| Formula | Symmetry | Case | Method | Remark | Result |
|---|---|---|---|---|---|
| ordered Ga0.25Al0.75P | #215 | Nb_Ga, an ordered alloy | r2SCAN with HSE06 band edges | less sure for a partly filled d or f shell | transition level ε(+2/+1) measured from the VBM 0.42 eV; transition level ε(+2/+1) measured down from the CBM 1.89 eV; transition level ε(+1/0) measured from the VBM 0.99 eV; donor ionization energy (+1/0) 1.32 eV |
| α-cristobalite SiO2(101) surface with 4.9 single silanol groups per nm² | - | band of the Si-O stretch of OH bonded to In and Si (mixed with the motion of the slab's own bonds; one mode per cell) at the reacting site before the step In-O-H* + HfCl4 → In-O-HfCl3* + HCl (earlier: InMe3 binds at O-H and loses Me as CH4, then H2O replaces the grafted group's Me with OH, releasing CH4 (twice)), 1.6 nm² cell | PBEsol | not checked against measurements | integrated IR absorption intensity per cell, polarised along the surface normal 0.3 km/mol |
| aqueous cleavage of the Si-O bond of Si(OH)3-OAl(OH)3⁻ (a cluster model of a silicate of Al) by acid hydrolysis with H3O⁺ | - | 3 further explicit waters, etchant at 1 mol/L, associative path | ωB97M-V/SMD//B3LYP-D4 | this method missed its lab check; includes the metal's uptake of water; the metal may hold too few waters; forms with a further bridge, which can be much lower, were left out | Gibbs free energy change for forming the intermediate adduct from the separated reactants at 25 °C 45.7 kJ/mol; relative Gibbs energy of TS2 at 25 °C (Si-O cleavage and 2 H transfers, separated reactants set to zero) 63.4 kJ/mol; ΔG of the product complex vs. separated reactants (25 °C) 1.8 kJ/mol |
| elementary step SiH3Cl* → SiH2Cl* + H* on the Ni/Si-terminated NiSi(111) surface precovered by 1.9 acac nm⁻² | - | 1.54 nm² cell, acac: acetylacetonate | harmonic transition-state theory on r2SCAN+rVV10//rev-vdW-DF2 | the same calculation in rev-vdW-DF2 missed its lab check on clean surfaces' barriers; getting through the layer probably has a higher barrier | 200 °C forward rate constant, log10(k/s⁻¹) 13.0; 300 °C forward rate constant, log10(k/s⁻¹) 12.9; 400 °C forward rate constant, log10(k/s⁻¹) 12.8; log10 of the reverse reaction rate per site in s⁻¹ at unit coverages and 300 °C 3.4; base-10 logarithm of the reaction probability per incident gas molecule at 300 °C, if not blocked by the layer 0.0 |
| monoclinic ZrO2 | P21/c | La on Zr's site next to Si on Zr's site, charge 0, spin 1/2, about C1 symmetry, nucleus: Zr with 7 O at 2.06 to 2.28 Å, 2.19 Å from the atom with the most spin | DD-PBE0 on HSE06 geometries | a lower, rearranged state exists; the isotropic part is numerically unsure by about 3 MHz; the isotropic part lacks core polarization | ⁹¹Zr isotropic hyperfine coupling constant 6.56 MHz |
| elemental silicon (Si) | - | Au_Si-Ge_Si, charge +1, spin 1, about Cs symmetry, nucleus: Si with 3 Si at 2.34 to 2.37 Å and 1 Au at 2.43 Å, 2.43 Å from the atom with the most spin, mean of 2 alike | HSE06 | the ground state is unsure; the isotropic part lacks core polarization | ²⁹Si HFC A_xx (principal value of smallest magnitude) -21.5 MHz; ²⁹Si A-tensor principal component of second-largest magnitude -22.2 MHz; ²⁹Si principal hyperfine coupling constant of largest magnitude -66.9 MHz |
| anatase TiO2 | I41/amd | Mg on Ti's site next to interstitial H, charge 0, spin 1/2, about Cs symmetry, nucleus: Ti with 6 O at 1.84 to 2.06 Å, 2.06 Å from the atom with the most spin, the higher in isotropic coupling's size of 2 such | HSE06 | this charge is never the stable one | ⁴⁷Ti hyperfine matrix eigenvalue with the smallest absolute value 3.00 MHz; principal value of A(⁴⁷Ti) with the second-largest magnitude 3.50 MHz; ⁴⁷Ti hyperfine matrix eigenvalue with the largest absolute value 3.62 MHz; core-polarization contribution to the ⁴⁷Ti isotropic hyperfine coupling -1.18 MHz |
| rupture of the Si–N linkage of Si(OH)F2–NHSiH3 (a molecular model of silicon nitride) by H3PO4 and H3O⁺ acting together in water | - | 3 further explicit waters, etchant at 1 mol/L, its parts already together, associative path | PBE0-D3(BJ)/SMD//B3LYP-D4 | this method missed its lab check | free energy of the pre-reaction complex with respect to the isolated reactants at 25 °C 24.5 kJ/mol; G(TS1) − G(separated reactants) for Si–O formation at 25 °C 54.5 kJ/mol; relative free energy ΔG of the adduct IM1 at 25 °C (separated reactants taken as zero) 32.9 kJ/mol; Gibbs free energy change from the isolated reactants to the second transition state (hydrogen transfer) at 25 °C 41.1 kJ/mol; Gibbs free energy of the second intermediate (adduct) relative to the separated reactants at 25 °C -0.3 kJ/mol; ΔG of the product complex vs. separated reactants (25 °C) -41.1 kJ/mol |